DFT results

compound  theory  minimum Si-Si bond length between adsorbate and surface [Å]  shortest adsorbate-to-substrate Si–Zr bond distance [Å]  intramolecular C–H bond length of the adsorbed species [Å]  intramolecular C–O bond length of the adsorbed species [Å]  intramolecular O–Si bond length of the adsorbed species [Å]  intramolecular Si–Cl bond length of the adsorbed species [Å]
SiClOCH3 on ZrSi2(021) (axes c < a < b), Si termination  rev-vdW-DF2  2.38  3.33  1.10  1.43  1.65  2.11